TiIrGe in Pnma, no. 62 | r2SCAN | volume: 15.2 Å³/atom
Mn$_{2}$AgAu$_{6}$ in C2/m, no. 12 | r2SCAN | volume: 17.0 Å³/atom
ZnNiF$_{4}$ in Cmmm, no. 65 | HSE06 | sizes of the largest moments within atomic spheres (Ni): 1.76 μB
PdCrO$_{4}$ in C2/c, no. 15 | r2SCAN | electrons per atom (filled shells, Pd 4d): 8.3 | band centre from the valence band top (filled shells, Pd 4d): -1.90 eV | electrons per atom (filled shells, Cr 3d): 3.9 | band centre from the valence band top (filled shells, Cr 3d): -4.55 eV | electrons per atom (filled shells, O 2p): 4.7 | band centre from the valence band top (filled shells, O 2p): -3.61 eV
CrPaRuO6 in P-31c | r2SCAN+U shifted to the HSE06 gap | refractive index at 589 nm (across c): 1.77 | refractive index at 589 nm (along c): 1.25
KNaPtF$_{6}$ in P312, no. 149 | r2SCAN | volume: 17.0 Å³/atom
CrSb$_{2}$F in I4/mmm, no. 139 | r2SCAN | states at the Fermi level per eV per atom of its element (Cr 3d): 0.23 | states at the Fermi level per eV per atom of its element (Sb 5s): 0.020 | states at the Fermi level per eV per atom of its element (Sb 5p): 0.25 | states at the Fermi level per eV per atom of its element (F 2p): 0.043
Ti3NbGa2C2 in P3m1 | r2SCAN | bulk modulus: 162 GPa
Na2SrMnBr6 in R3 | r2SCAN+U+rVV10 shifted to the HSE06 gap | onset of direct absorption at 1 per μm: 5.42 eV | calculated onset above band gap: 0.47 eV | onset of direct absorption at 10 per μm: 5.68 eV | direct absorption at 589 nm: 0.00 per μm | efficiency of an ideal solar cell 0.5 μm thick by direct absorption: 0.0 %
ScHf$_{2}$In$_{3}$ in P4/mmm, no. 123 | r2SCAN | largest spin moment within a sphere: 0.45 μB
BaPd$_{2}$AuP in P4/nmm, no. 129 | r2SCAN | states at Fermi level with spin-orbit coupling: 0.57 per eV per atom
Na3Li4Sn2 in P-3m1 | r2SCAN | plasma frequency: 2.91 eV | rms Fermi velocity: 5.08 ×10⁵ m/s | resistivity times mean free path: 31.7 ×10⁻¹⁶ Ω m² | lowest plasma frequency: 1.09 eV | highest plasma frequency: 3.47 eV | resistivity times mean free path along best axis: 22.6 ×10⁻¹⁶ Ω m²